Simulation summary

crystal	symmetry	theory	remark	energy relative to the composition-weighted average of ZrTiO₄ and ZrSiO₄ in their Pmn21 forms [meV/atom]
monoclinic O8 Si1 Ti1 Zr2	Pm	HSE06	doubtful: the cell and its end members may not have kept one structure	0.562